{"formula": "t-HfO2 (101) slab in vacuum (P42/nmc, 5 cation layers)", "case": "clean (2×1) slab, indexed to a 3.6 Å × 3.6 Å × 5.2 Å cell", "xc": "r2SCAN+rVV10", "remark": "not checked against measurements", "mean bond length in cation layer 1 (counted from the surface, mean of both faces) [Å]": 2.155, "mean bond length in cation layer 2 (counted from the surface, mean of both faces) [Å]": 2.150, "mean bond length in cation layer 3 (counted from the surface, mean of both faces) [Å]": 2.151}
{"formula": "isolated slab with 6 metal-atom layers built from bulk P21/c Hf0.5Zr0.5O2 in the (100) orientation", "case": "alternate-plane Hf/Zr ordering, 1×2 lateral supercell, bare surfaces", "xc": "r2SCAN+rVV10", "remark": "not checked against measurements", "mean bond length in cation layer 1 (counted from the surface, mean of both faces) [Å]": 2.078, "mean bond length in cation layer 2 (counted from the surface, mean of both faces) [Å]": 2.130, "mean bond length in cation layer 3 (counted from the surface, mean of both faces) [Å]": 2.135}